First-principles data

| Formula | System | Functional | Remark | Quadrupole coupling C_Q of ⁶⁷Zn [MHz] |
|---|---|---|---|---|
| InGaZnO<sub>4</sub> in the amorphous state | Zn atom (bonded to 4 O; 3.62 Å from the defect) at an O vacancy (charge 0; the missing O was bonded to 2 Ga and 2 Zn; nearest metals Ga at 1.4 Å, Zn at 1.6 Å, Zn at 2.3 Å, Ga at 2.4 Å and Zn at 3.5 Å) | LAK on r2SCAN geometries | such values missed their lab check; a learned potential made the glass | 17.1 |